{"formula": "hydroxylated m-HfO2(-111) slab with 2.3 singly coordinated and 2.3 bridge-bonded OH groups per nm² of surface", "case": "F atom (bonded to Si, and to Hf of the surface; one of 2 alike) of intact adsorbed SiF4, 0.76 nm⁻² coverage", "xc": "r2SCAN+rVV10", "F–Si bond length [angstrom]": 1.72, "adsorbate–substrate bond distance d(F–Hf) [angstrom]": 2.28, "height relative to the topmost heavy atom of the surface before adsorption [angstrom]": 0.3}
{"formula": "H/Si0.5Ge0.5(100)-(2×1) with two H per dimer, one on each atom", "case": "F atom (bonded to Si of the surface; one of 2 alike) of reacted SF6 (split into F4S (with no bond to the surface) and 2 × F (on Si)), 0.82 nm⁻² coverage", "xc": "r2SCAN+rVV10", "remark": "one random arrangement of the alloy; other products may be lower", "adsorbate–substrate bond distance d(F–Si) [angstrom]": 1.61, "height relative to the topmost heavy atom of the surface before adsorption [angstrom]": 0.5}
{"formula": "gaseous silicon difluoride (SiF2)", "case": "F atom (bonded to Si; one of 2 alike), isolated molecule", "xc": "r2SCAN+rVV10", "F–Si bond length [angstrom]": 1.60}
{"formula": "Si(100)-(2×1), with one F on each dimer atom", "case": "surface F atom (bonded to Si, and to Al of the adsorbate; level with the adsorbate-free surface's top heavy atom) beside reacted AlMe3 (split into C2H6AlF (with F from the slab, on F) and CH3 (on Si)), coverage 0.85 per nm²", "xc": "r2SCAN+rVV10", "remark": "other products may be lower", "F–Si bond length [angstrom]": 1.68, "surface–adsorbate F–Al bond length [angstrom]": 2.02}
{"formula": "4H-SiC", "case": "complex formed by silicon-site germanium and carbon-site fluorine, 4H polytype, charge state +3, point group Cs", "xc": "HSE06 at r2SCAN's lattice", "minimum F-Si bond distance at the defect site [angstrom]": 1.867}
{"formula": "quartz (SiO2)", "sg": "P3221", "case": "complex formed by a vacant silicon site and oxygen-site fluorine, defect charge -1, C1 point symmetry", "xc": "HSE06 at r2SCAN's lattice", "F-Si bond distance at the defect site [angstrom]": 1.567, "oxygen–oxygen bond distance in the defect centre [angstrom]": 1.444}
{"formula": "sinoite (Si2N2O)", "case": "complex formed by a vacant silicon site and oxygen-site fluorine, defect charge -3, C1 point symmetry", "xc": "PBEsol at r2SCAN's lattice", "F-Si bond distance at the defect site [angstrom]": 1.585}
{"formula": "Si3N4(0001) (β phase, NH2: 6.0 nm⁻², NH: 6.0 nm⁻²)", "case": "F atom (bonded to Si of the surface; accepting an H bond from N) of reacted MoF6 (split into F5H2MoN (with NH2 from the slab, with no bond to the surface) and F (on Si)), 0.67 nm⁻² coverage", "xc": "r2SCAN+rVV10", "remark": "other products may be lower", "adsorbate–substrate bond distance d(F–Si) [angstrom]": 1.60, "r(H···A) as hydrogen-bond acceptor from N–H [angstrom]": 2.07, "height relative to the topmost heavy atom of the surface before adsorption [angstrom]": -0.2}
{"formula": "pristine C54 TiSi2(001)", "case": "F atom (bonded to Si of the surface) of reacted NF3 (split into N (on Si and Ti), F (on Si) and 2 × F (on Ti)), 0.64 nm⁻² coverage", "xc": "r2SCAN+rVV10", "remark": "the thin slab distorts; the surface is metastable, as it has a lower form; other products may be lower", "adsorbate–substrate bond distance d(F–Si) [angstrom]": 1.60, "height relative to the topmost heavy atom of the surface before adsorption [angstrom]": 2.3}